Simulation summary

Q: What does r²SCAN+D4 give for Al at the Mg position (next to 6 Se) in Mg3SSe2 (No. 164) (8.33% Al-doped)?
A: The calculated max. energy gap near EF is 1.303 eV and the calculated occupied-unoccupied gap is 0.000 eV.

Q: What does PBE+D3(BJ) give for a neutral Se self-interstitial in ZrSn3S3Se5 (No. 6) (24-atom simulation cell)?
A: The calculated max. energy gap near EF is 0.458 eV and the calculated occupied-unoccupied gap is 0.458 eV.

Task: estimate the r²SCAN result for Hf2Si3C5 (No. 156).
Answer: lattice parameter a 3.268 Å and lattice parameter c 13.54 Å

Task: estimate the PET-OMat-S (machine-learned potential) result for a (100)-oriented surface of RuNiSnSi (No. 31) (7.4 Å slab).
Answer: surface energy 1.6 J m-2

Task: estimate the revTPSS result for the (010) surface of Ga2AlAs3 (Imm2) (6.1 Å film).
Answer: CBM depth below vacuum 4.9 eV

Task: estimate the PBEsol result for a (10-10)-oriented film of In2BiTe3 (around 8 Å thick, {211} surface in the parent cubic setting).
Answer: lattice parameter a 4.414 Å, lattice constant b 10.93 Å, avg. NN distance rNN 2.993 Å and z_max − z_min of the atomic positions 6.199 Å

Q: What does PET-MAD-S 1.6 (machine-learned potential) give for a (11-20)-oriented surface of InGaZnO4 (IGZO) (No. 160) (6.6 Å slab)?
A: The surface energy is 1.2 J m-2.

Q: What does LDA give for a nanosheet of InGa5Te5Se (No. 8) (2-layer-thick film) (remark: doubtful)?
A: The CBM depth below vacuum is 4.3 eV.

Task: estimate the r²SCAN+rVV10 result for the (001) surface of rock-salt ZrN (Fm-3m) (11.4 Å film).
Answer: WF 2.3 eV
As measured, ZrN (Fm-3m) has a work function of 3.9 eV.

Q: What does PBEsol give for a neutral S vacancy (site 1 of 2) in AlIn3S6 (R3) (30-atom cell)?
A: The calculated max. energy gap near EF is 0.701 eV and the calculated occupied-unoccupied gap is 0.701 eV.

Task: estimate the HSE06@PBE result for a nanosheet of Bi2SSeTe (No. 160) (1 monolayer).
Answer: calculated Eg (direct) 1.689 eV

Task: estimate the r²SCAN+rVV10 result for Sc at the Hf position (site 2 of 3) in Hf2TiC3 (No. 10) (25% Sc-doped).
Answer: DOS near EF (about ±0.4 eV) 0.206 states/eV per atom

Q: What does PBE give for Cu at the Ni position (site 1 of 2) in CoNi4Si10 (No. 71) (12.5% Cu-doped)?
A: The DOS near EF (about ±0.4 eV) is 0.260 states/eV per atom.

Q: What does HSE06@PBE give for a (001)-oriented surface of LuTaO4 (lutetium tantalate) (No. 13) (10.5 Å slab)?
A: The VBM depth below vacuum is 7.8 eV.

Task: estimate the LDA result for CdHgZnS3 (No. 44) (remark: without LO-TO splitting).
Answer: top zone-centre optical mode 307 cm^-1

Task: estimate the LDA result for a sheet of SnGe3I8 (R-3m) (1 layer).
Answer: CBM depth below vacuum 3.9 eV

Q: What does Stillinger-Weber (force field) give for the (11-20) surface of CdZnS2 (P3m1) (9.8 Å film)?
A: The surface energy is 1.0 J m-2.

Q: What does PW91 give for a (001)-oriented surface of YNbO4 (yttrium niobate) (No. 13) (13.1 Å slab)?
A: The CBM depth below vacuum is 3.9 eV.

Task: estimate the PBEsol result for Ta5SbAs3 (No. 8).
Answer: theoretical density 12.45 g/cm³, avg. NN distance rNN 2.655 Å, lattice parameter a 13.96 Å, lattice constant b 3.405 Å, lattice parameter c 9.717 Å and interaxial angle β in the conventional cell 133.8 degrees

Q: What does rVV10 give for PbAs2Se2Te2 (No. 166)?
A: The lattice parameter a is 4.151 Å and the lattice parameter c is 40.16 Å.

Q: What does GFN1-xTB (tight binding) give for ε-titanium monoxide?
A: The DOS near EF (about ±0.4 eV) is 1.157 states/eV per atom.

Q: What does PBE give for the (001) surface of CrGeTe2 (Pnnm) (8.2 Å film)?
A: The avg. NN distance rNN is 2.755 Å, the geometric slab thickness excluding atomic radii is 6.577 Å and the shortest interatomic distance is 2.733 Å.

Task: estimate the PBE result for a neutral Al-on-As antisite (site 4 of 4) in Ga3AlAs4 (No. 156) (32-atom simulation cell).
Answer: calculated occupied-unoccupied gap 0.000 eV

Task: estimate the PET-OMAD-S (machine-learned potential) result for a neutral S vacancy defect in Hf2P2S (No. 164) (30-atom supercell, elemental reference states).
Answer: ΔEf 2.6 eV

Q: What does PBEsol give for a (0001)-oriented surface of corundum-type titanium sesquioxide (9.3 Å slab)?
A: The surface energy is 1.8 J m-2.

Task: estimate the PBEsol result for a (010)-oriented surface of PtNiCu2 (No. 8) (6.6 Å slab).
Answer: avg. NN distance rNN 2.463 Å, geometric slab thickness excluding atomic radii 5.162 Å and shortest interatomic distance 2.410 Å

Task: estimate the LDA result for a nanosheet of CuSnO2 (No. 99) (1 monolayer) (remark: doubtful).
Answer: WF 5.5 eV

Q: What does PBEsol give for a (100)-oriented surface of PdNi3 (No. 59) (8.3 Å slab)?
A: The avg. NN distance rNN is 2.478 Å, the geometric slab thickness excluding atomic radii is 6.325 Å and the shortest interatomic distance is 2.458 Å.

Q: What does LDA give for WSSe (P-3m1)?
A: The orientationally averaged effective hole mass (harmonic average) is 0.763 m₀.

Task: estimate the WC result for a (001)-oriented surface of cubic nickel diphosphide (8.1 Å slab) (remark: doubtful: it includes the strain energy of another functional's geometry).
Answer: surface energy 1.4 J m-2

Q: What does HSE03 give for Hf2ZrTiO8 (No. 1) (remark: doubtful: it includes the strain energy of another functional's geometry)?
A: The ΔE_mix vs. Pc HfZrO4 and Pc HfTiO4 is 12.26 meV per atom.

Q: What does revPBE+D3(BJ) give for a neutral As vacancy defect (site 3 of 6) in InGa2Al3As6 (No. 6) (24-atom simulation cell) (remark: doubtful: the moment doesn't fit the electron count, so bands are partly filled on this k-mesh)?
A: The total spin magnetic moment of the cell is 0.532 μ_B and the maximum spin magnetic moment on a single atom is 0.043 μ_B.